DFT results

crystal, symmetry, system, method, remark, planar fault energy [mJ/m²]
Hf, P63/mmc, coherent twin boundary on (10-11), LDA on r2SCAN geometries, not checked against measurements, 155
InN, P6_3mc, "intrinsic I_1 fault on the (0001) plane, ε_zz = +3% (z ∥ plane normal), enthalpy at the corresponding fixed σ_zz", LDA on r2SCAN geometries, not checked against measurements, 24.8
CSi, P6_3mc, "3SSF(9,3) stacking fault on the (0001) basal plane, 6H polytype, Zhdanov notation read towards the Si face", LDA on r2SCAN geometries, not checked against measurements, 27.2
BeO, P6_3mc, "IDB* inversion domain boundary on (10-10), 3% compressive strain normal to the plane, including the work done against the constant normal stress", DFT (r2SCAN), not checked against measurements, 242